DFT results

## product complex of the gas-phase protolysis Sc(Me-amd)3 + HCl → Sc(Me-amd)2Cl + HMe-amd, singlet; HMe-amd: N,N'-dimethylacetamidine, Me-amd: N,N'-dimethylacetamidinate
ωB97X-D3(BJ) results
entropy change from the isolated reactants at 298 K and 1 bar: -154.4 J/(mol K)
Hirshfeld charge of the first reactant fragment: 0.22 e